Calculated properties

L12 Fe3Ga (space group Pm-3m) | DFT-LDA | lowest zone-centre optic mode frequency (negative when imaginary) 195.9 1/cm
Ga$_2$AlN$_3$ (space group I$\bar{4}$m2, No. 119), ε_[110] = -0.8%, uniaxial | r2SCAN meta-GGA | lowest zone-centre optic mode frequency (negative when imaginary) 178.7 1/cm | directionally averaged lattice thermal conductivity κ$_L$ at 300 K 125.6 W/(m K) | phonon thermal conductivity κ$_{ph}$ in the plane normal to c at 300 K 144.6 W/(m K) | lattice thermal conductivity (κ$_{xx}$ + κ$_{yy}$ + κ$_{zz}$)/3 at 300 K with one isotope per element 138.2 W/(m K)
Mo$_8$NbW (space group P$\bar{1}$, No. 2) | DFT (PBEsol) | lowest zone-centre optic mode frequency (negative when imaginary) 144.7 1/cm
PbBi$_2$SnO$_6$ (space group R3, No. 146) | r2SCAN meta-GGA | lowest zone-centre optic mode frequency (negative when imaginary) 69.99 1/cm | orientationally averaged electronic relative permittivity ε$_r$,∞ 5.993 | direction-averaged n(0) 2.448 | Δn (n$_e$ − n$_o$) -0.080
AcScTeO$_6$ (space group P312, No. 149), uniaxial ε_[0001] = +2%, ε$_⊥$ = 0 | MACE-MPA-0+D3(BJ) (machine-learned potential) | lowest zone-centre optic mode frequency (negative when imaginary) 102.3 1/cm
Ba$_2$CdO$_3$ (space group C2/c, No. 15) | r2SCAN meta-GGA | lowest zone-centre optic mode frequency (negative when imaginary) 44.58 1/cm | orientationally averaged electronic relative permittivity ε$_r$,∞ 4.150 | direction-averaged n(0) 2.037
gamma-TiCu (space group P4/nmm) | PET-OMAD-S (machine-learned potential) | lowest zone-centre optic mode frequency (negative when imaginary) 175.9 1/cm
MoNi$_3$Al$_2$ (space group P4/mmm, No. 123) | r2SCAN meta-GGA | lowest zone-centre optic mode frequency (negative when imaginary) 131.8 1/cm
SiS2 (space group Pna21), +1.5% biaxial strain in the (001) plane, other dimensions held | r2SCAN meta-GGA | lowest zone-centre optic mode frequency (negative when imaginary) 91.47 1/cm
Ga$_2$InAsSb$_2$ (space group Imm2, No. 44) | DFT (PBEsol) | lowest zone-centre optic mode frequency (negative when imaginary) 41.83 1/cm
KClF6 (space group R-3), +2.25% uniaxial strain along [11-20] | r2SCAN meta-GGA | lowest zone-centre optic mode frequency (negative when imaginary) 59.94 1/cm | orientationally averaged electronic relative permittivity ε$_r$,∞ 2.454 | direction-averaged n(0) 1.567
Cd$_3$Ga$_2$ (space group P$\bar{3}$m1, No. 164) | DFT-LDA | lowest zone-centre optic mode frequency (negative when imaginary) 59.41 1/cm
HfPd$_6$Zn (space group P4/mmm, No. 123) | DFT (PBEsol) | lowest zone-centre optic mode frequency (negative when imaginary) 104.0 1/cm
NbNi5 (space group Cmmm) | DFT (PBEsol) | lowest zone-centre optic mode frequency (negative when imaginary) 163.4 1/cm
ScHOSe (space group P2$_1$/m, No. 11) | r2SCAN meta-GGA | lowest zone-centre optic mode frequency (negative when imaginary) 103.0 1/cm | orientationally averaged electronic relative permittivity ε$_r$,∞ 6.325 | direction-averaged n(0) 2.515
LiScAuAl (space group F$\bar{4}$3m, No. 216) | PET-OMat-S (machine-learned potential) | lowest zone-centre optic mode frequency (negative when imaginary) 167.2 1/cm | directionally averaged lattice thermal conductivity κ$_L$ at 300 K 8.620 W/(m K) | lattice thermal conductivity (κ$_{xx}$ + κ$_{yy}$ + κ$_{zz}$)/3 at 300 K with one isotope per element 8.699 W/(m K)